Task: estimate the r2SCAN+rVV10 result for Cu₂O(110) (Pn3̄m)/KPrS₂(101̄4) (R3̄m).
Answer: work of separation 1.43 J/m², shortest distance across 2.08 Å and interface dipole 0.62 eV